Computed values

Calculations on LaNi2Au3 (Imm2, #44) with DFT (r2SCAN) yield an average Bader volume of La of 18.8 Å^3, an average Bader volume of Ni of 13.1 Å^3 and an average Bader volume of Au of 20.1 Å^3.
With DFT (r2SCAN), we obtain for Na2ZrGeSe4 (P2/m) a magnitude of the Ge quadrupole coupling constant of 8.49 MHz and a highest Ge NQR frequency of 1.41 MHz.
Calculations on Y2ScMg (P4/mmm, #123) with DFT (r2SCAN) yield a formation energy per atom of -0.01 eV atom⁻¹.
Calculations on Co6ZnP4 (P-6m2, #187) with DFT (r2SCAN) yield an elastic constant C11 of 360 GPa, an elastic constant C12 of 151 GPa, an elastic constant C13 of 158 GPa, an elastic constant C33 of 319 GPa and an elastic constant C44 of 63.4 GPa.
With DFT (r2SCAN), we obtain for FeNi2Zn (Pmmm, #47) a net magnetization of 1.01 μB/atom.
Calculations on FeAuZn6 (P4/mmm, #123) with DFT (r2SCAN) yield an elastic constant C11 of 160 GPa, an elastic constant C12 of 81.5 GPa, an elastic constant C13 of 109 GPa, an elastic constant C33 of 129 GPa, an elastic constant C44 of 52.2 GPa and an elastic constant C66 of 51.6 GPa.
With DFT (r2SCAN), we obtain for Y2Fe3Sn5 (C2/m) an average Bader volume of Y of 17.2 Å^3, an average Bader volume of Fe of 16.0 Å^3 and an average Bader volume of Sn of 25.8 Å^3.
Calculations on NiAlON (P4/nmm, #129) with DFT (r2SCAN) yield a principal component of the electric field gradient at the nickel site of -5.21 ×10²¹ V/m², an asymmetry parameter η of the Ni EFG tensor of 0.00, a magnitude of the Ni quadrupole coupling constant of 20.4 MHz, a highest Ni NQR frequency of 10.2 MHz, a principal component of the electric field gradient at the aluminum site of -2.61 ×10²¹ V/m² and an asymmetry parameter η of the Al EFG tensor of 0.00.
With DFT (r2SCAN), we obtain for Y2HfIr4Si3 (P-4m2, #115) a bulk modulus of 182 GPa.
With DFT (r2SCAN), we obtain for Mn4InGeC2 (P-6m2, #187) an unscreened Drude plasma energy of 2.34 eV, a smallest principal value of unscreened ħω_p of 1.37 eV, a position of the lowest plasmon resonance of 13.76 eV, a solar-weighted absorptance of an optically thick sample of 47 %, a light transmittance τv of a 10 nm layer of 19 % and a hyperbolic bandwidth of 0.00 eV.
Calculations on RhPtCu6 (P4/mmm, #123) with DFT (r2SCAN) yield a reflectivity at 450 nm of 56 %, a reflectivity at 550 nm of 61 %, a reflectivity at 633 nm of 65 % and a reflectivity at 650 nm of 65 %.
With DFT (r2SCAN), we obtain for Y5AgSi2 (I4/mcm, #140) a hyperbolic bandwidth of 0.00 eV and a mean imaginary part of the interband dielectric function from 800 to 2500 nm of 37.
With r2SCAN+rVV10, we obtain for Na3CeSb2Te6 (C2/m, #12) a minimum Sb–Te interatomic distance of 3.07 Å, a minimum Na–Te interatomic distance of 3.16 Å and a minimum Ce–Te interatomic distance of 3.19 Å.
With DFT (r2SCAN), we obtain for HfRuTe (F-43m, #216) an electron band mass of 0.21 m0.
Calculations on Mo2Rh3Ir3 (Amm2, #38) with DFT (r2SCAN) yield a Mo-4d N(EF) per eV per Mo atom of 0.69, a Rh-4d N(EF) per eV per Rh atom of 0.70 and an Ir-5d N(EF) per eV per Ir atom of 0.52.
With hybrid DFT (HSE06), we obtain for LiSbTe3O12 (P2, #3) a calculated band gap Eg of 3.47 eV.
Calculations on Ca2Ni3Sn5 (Cmc21, #36) with DFT (r2SCAN) yield an average Bader charge of Ca of 1.34 e, an average Bader charge of Ni of -0.65 e and an average Bader charge of Sn of -0.14 e.
With DFT (r2SCAN), we obtain for V6MnGe (Pm-3) an average Bader charge of V of 0.41 e, an average Bader charge of Mn of -1.05 e and an average Bader charge of Ge of -1.42 e.
Calculations on Ca8NiAu2 (C2/m, #12) with DFT (r2SCAN) yield a density of states at the Fermi level of 0.65 per eV per atom.
Calculations on Sc2AgGa3 (P3m1, #156) with DFT (r2SCAN) yield a gallium 4p occupation number per atom of 2.5 and an occupied Ga 4p band center relative to the Fermi level of -3.02 eV.
Calculations on V12IrAl3 (Pmmm, #47) with DFT (r2SCAN) yield a formation energy per atom of -0.28 eV atom⁻¹.
With DFT (r2SCAN), we obtain for Rb3Sc(OH)6 (R-3c, #167) an electron band mass of 0.54 m0.
With DFT (r2SCAN), we obtain for Ca2Ni5Zn5 (Pmmm, #47) a cell volume per atom of 14.9 Å³/atom.
With DFT (r2SCAN), we obtain for RbSb(AsO4)2 (R-3, #148) a formation energy relative to the convex hull of 0.0 meV per atom, a cohesive energy Ec of 4.17 eV atom⁻¹, a ρ_calc of 4.20 g/cm^3 and a SOC-corrected formation energy of -1.522 eV atom⁻¹.